DFT results

(100)-oriented tetragonal ordered GaP$_{0.2}$As$_{0.8}$ surface in #119, 6.0 Å thin film
functional: DFT-PBEsol
electron affinity: 4.9 eV

Ge2STe in P21/m, (110) surface, 13.1 Å film
functional: DFT-HSE06
electron affinity: 4.0 eV

(001)-oriented orthorhombic KLiCu$_2$Cl$_4$ surface in #23, 12.0 Å thin film
functional: rev-vdW-DF2
remark: doubtful: the result may owe much to the strain of another method's geometry
electron affinity: 3.3 eV

(11$\bar{2}$0)-oriented trigonal Li$_2$TiN$_2$ surface in #164, 6.1 Å thin film
functional: rev-vdW-DF2
electron affinity: 2.3 eV

rhombohedral CdS (cadmium monosulfide) in #160, (11$\bar{2}$0) face, 8.2 Å thin film
functional: DFT-r2SCAN
electron affinity: 4.1 eV
observed: CdS (P63mc): electron affinity 4.5 eV (approximate value)

FeP4 in C2221, (110) surface, 8.9 Å film
functional: DFT-PBEsol
electron affinity: 4.8 eV

Rb$_2$LiCrI$_6$, thin (10$\bar{1}$0)-oriented layer, ~14 Å thick, indexed on the ordered crystal's axes, outermost I replaced by Cl
functional: DFT-r2SCAN
electron affinity: 3.9 eV

(010)-oriented monoclinic MgHg$_2$SeTe$_2$ surface in #8, 4.5 Å thin film
functional: DFT-HSE06
electron affinity: 3.4 eV

K2HgCl4 in C2/m, (001) surface, 6.9 Å film
functional: DFT-PBEsol
electron affinity: 2.9 eV

NaMg2AlS4 in I-42m, (100) surface, 9.0 Å film
functional: DFT-HSE06
electron affinity: 3.6 eV

orthorhombic ordered SnSe$_{1.5}$Te$_{0.5}$ in #31, two-dimensional structure, N = 2 layers
functional: HSE12s
remark: doubtful
electron affinity: 5.1 eV

SrBiO2Br in P21/m, (010) surface, 4.2 Å film
functional: r2SCAN+D3(BJ)-ATM
electron affinity: 2.7 eV

(110)-oriented orthorhombic Cd$_2$HgTe$_3$ surface in #36, 13.8 Å thin film
functional: DFT-HSE06
electron affinity: 3.9 eV

(11$\bar{2}$0)-oriented rhombohedral CaPuO$_4$ surface in #166, 5.8 Å thin film
functional: PBEsol+U
electron affinity: 4.8 eV

KInS in Cmcm, (001) surface, 12.0 Å film
functional: r2SCAN+rVV10
electron affinity: 2.8 eV

(100)-oriented orthorhombic BaCaSi surface in #62, 12.7 Å thin film
functional: DFT-HSE06
electron affinity: 3.6 eV

(100)-oriented orthorhombic Ag$_2$GeS$_2$Se surface in #36, 17.7 Å thin film
functional: r2SCAN+D3(BJ)
electron affinity: 4.5 eV

MgZrTiO5 in C2/m, (001) surface, 10.2 Å film
functional: DFT-HSE06
electron affinity: 3.1 eV

(001)-oriented perovskite yttrium orthoscandate surface, 10.8 Å thin film
functional: DFT-r2SCAN
electron affinity: 1.8 eV

(001)-oriented orthorhombic Sc$_2$InN$_3$ surface in #63, 6.8 Å thin film
functional: HSEsol
electron affinity: 2.2 eV

monoclinic AsP in #12, two-dimensional structure, layer number N = 1
functional: r2SCAN+D3(BJ)
electron affinity: 4.0 eV

(110)-oriented tetragonal MoGeO$_4$ surface in #109, 4.5 Å thin film
functional: DFT-r2SCAN
electron affinity: 4.6 eV

(100)-oriented monoclinic ordered Cs$_{0.2}$Rb$_{0.8}$F surface in #12, 11.6 Å thin film
functional: DFT-PBEsol
electron affinity: 1.2 eV

orthorhombic Rb$_2$SbF$_5$ (rubidium pentafluoroantimonate(III)) in #63, (001) face, 6.8 Å thin film
functional: r2SCAN+D4
electron affinity: 1.3 eV